Simulation summary

Within MS2, tetragonal PdAgSn (P4mm) (at 4 gigapascals) is found to have a density of states within about 0.2 eV of the Fermi level of 0.286 states/eV per atom.
trigonal InB2P2Sb (P3m1) was studied in WC, where its density of states within about 0.2 eV of the Fermi level equals 0.126 states/eV per atom.
trigonal TiMoReS6 (P3m1) was studied in PBEsol+SOC, where its density of states within about 0.2 eV of the Fermi level equals 0.472 states/eV per atom, its largest spin moment on one atom equals 0.186 μB and its largest orbital moment on one atom, in size equals 0.088 μB.
L12 Fe3Pt (Pm-3m) was studied in LDA, where its density of states within about 0.2 eV of the Fermi level equals 1.360 states/eV per atom, its mean Fermi velocity equals 2.718 10⁵ m/s, its spin polarisation near the Fermi level equals -20.56 % and its largest spin moment on one atom equals 2.464 μB. In the lab, it shows an ordered moment of 2.7 μB (Cu3Au type, for Fe, 4.2 K, atomically ordered).